1. Ti₃CBi in #221: Meep, on r2SCAN contrast of the mask's dense lines 92.5 %, mask's difference in best focus between two pitches 10.7 nm
2. CsBrO₄ in #141: HSE calculated least direct gap 5.61 eV
3. CaCuAs in #194: strained cells' levels (r2SCAN, without spin-orbit coupling) holes' deformation potential 3.1 eV
4. Ho6HgS4 in Cmcm: r2SCAN+rVV10 (remark: 4f levels left out) calculated band gap 0.0 eV
5. PbSnTe₂ in #166, temperature: 600: a constant relaxation time in r2SCAN with spin-orbit coupling Seebeck coefficient without doping at 600 K 34 μV/K
6. chalcopyrite CdSnP2 in I-42d: HSE06+D3 volume 24 Å³ per atom
7. YNi₂Ga₅ in #71: r²SCAN resistivity at 300 K 15 μΩ cm
8. Al₂C in #194: r²SCAN energy of formation -0.1 eV per atom
9. NaZn(OH)₃ in #106: r2SCAN+rVV10 shear modulus 21 GPa, Young's modulus 55 GPa
10. Rb2Pt(CN)4 in Imma: r²SCAN bulk modulus 19 GPa
11. Y₃Au₄Ga₇ in #71: r²SCAN volume 19 Å³ per atom
12. Mg₅Pb₂ in #72: r²SCAN net moment 0.0 μB per atom